At the MACE-MPA-0 (machine-learned potential) level, Mn₃Rh (Pm3̄m, No. 221) (+2.25% biaxial strain in the (001) plane) shows an average volume per atom of 13.1 Å3/atom.
According to LDA, Li₂InScSe₃S (P1, No. 1) has a hole eff. mass (directional harmonic avg.) of 1.090 m_0.
According to rVV10, Ge₂SSe₃ (Cm, No. 8) has a computed band-gap energy of 0.62 eV.
At the MACE-MPA-0 (machine-learned potential) level, Ag₇Si (Fm3̄m, No. 225) shows a lowest zone-center optical phonon frequency (negative if imaginary) of 23.20 1/cm.